{"formula": "hydroxylated (101) face of α-cristobalite SiO2 with 4.9 OH nm⁻² present as single silanols", "case": "band of the O-H stretch of OH bonded to Si (2 modes per cell) at the reacting site after the step O-Hf(C5H5)2Cl* + H2O → O-Hf(C5H5)2(OH)* + HCl (earlier: HfCp2Cl2 binds at O-H and loses Cl as HCl), cell area 1.6 nm²", "xc": "r²SCAN+rVV10", "remark": "such values missed their lab check in r2SCAN+rVV10; the product may have lower forms", "harmonic wavenumber (intensity-weighted mean) [cm-1]": 3814, "anharmonic wavenumber (Morse estimate) [cm-1]": 3628, "harmonic wavenumber with D in place of H [cm-1]": 2777}
{"formula": "(0001)-oriented β-Si3N4 with 6.0 NH2 and 6.0 NH surface species per nm²", "case": "band of the wag of NH2 bonded to Hf and Si (mixed with the skeletal bend at Si bonded to four N; the lower in wavenumber of 2 such; one mode per cell) at the reacting site before the step N-H* + N-Hf(NH2)3* → (N)2Hf(NH2)2* + NH3 (earlier: HfCl4 binds at N-H and loses Cl as HCl, then NH3 replaces the grafted group's Cl with NH2, releasing HCl (three times)), cell area 1.5 nm²", "xc": "r²SCAN+rVV10", "remark": "such values missed their lab check in r2SCAN+rVV10; less sure, as it couples to atoms that were held", "harmonic wavenumber [cm-1]": 772}